First-principles data

| Compound | Method | Remark | Formation energy (against HF(g), SiH4(g), HI(g) and H2(g)) [eV] |
|---|---|---|---|
| SiFI2(ads) on the mixed Ni–Si termination of NiSi(010) (unit cell edges b < a < c) | RPBE//rev-vdW-DF2 | the same calculation in rev-vdW-DF2 missed its lab check | -2.63 |